Simulation summary

HSE06 hybrid DFT predicts that a pair made of a sulfur atom occupying an oxygen lattice site and a sulfur atom occupying an oxygen lattice site (S(O)–S(O)) in monoclinic gallium oxide (charge +1, spin 1/2, on the O site with 3 Ga at a mean 1.91 Å and the O site with 3 Ga at a mean 1.91 Å, about Ci symmetry, nucleus: Ga with 3 O at 1.81 to 1.83 Å and 1 S at 2.22 Å, 2.22 Å from the atom with the most spin, mean of 2 alike) (remark: this charge is never the stable one; the isotropic part lacks core polarization) has a gallium-69 hyperfine parameter along the principal axis of weakest coupling of -24.7 MHz, an intermediate-magnitude principal value of the ⁶⁹Ga hyperfine tensor of -27.0 MHz and a largest-magnitude principal value of the ⁶⁹Ga hyperfine tensor of -29.9 MHz.
HSE06 hybrid DFT gives Rh on Ga's site in wurtzite GaN [P63mc] (charge 0, spin 1, about C3v symmetry, nucleus: Ga with 4 N at 1.94 to 1.96 Å, 3.22 Å from the atom with the most spin, mean of 3 alike) (remark: the isotropic part lacks core polarization) a gallium-69 hyperfine parameter along the principal axis of weakest coupling of 16.0 MHz, an intermediate-magnitude principal value of the ⁶⁹Ga hyperfine tensor of 16.4 MHz and a largest-magnitude principal value of the ⁶⁹Ga hyperfine tensor of 20.1 MHz.